First-principles data

According to HSE06@PBE, a (100)-oriented surface of In$_5$P$_4$As (Imm2) (6.4 Å thick) has a calculated band gap of 1.2 eV.